DFT results

r2SCAN meta-GGA run on HfNi2Sb (P63/mmc), (10-10) surface, 3.6 Å film finished: avg. NN distance rNN = 2.428 angstrom, distance between the top and bottom atomic planes of the slab = 2.678 angstrom, minimum distance between any two atoms = 2.368 angstrom
DFT (PBEsol) run on RuCuAl2 (110) surface (P4/mmm, no. 123), film thickness 4.3 Å finished: avg. NN distance rNN = 2.542 angstrom, distance between the top and bottom atomic planes of the slab = 2.312 angstrom, minimum distance between any two atoms = 2.524 angstrom
DFT (PBEsol) run on TaSiC2 (10-10) surface (P63mc, no. 186), film thickness 5.5 Å finished: avg. NN distance rNN = 1.915 angstrom, distance between the top and bottom atomic planes of the slab = 3.921 angstrom, minimum distance between any two atoms = 1.834 angstrom
r2SCAN meta-GGA run on rock-salt SrTe (110) surface (Fm-3m, no. 225), film thickness 11.9 Å finished: avg. NN distance rNN = 3.285 angstrom, distance between the top and bottom atomic planes of the slab = 9.584 angstrom, minimum distance between any two atoms = 3.221 angstrom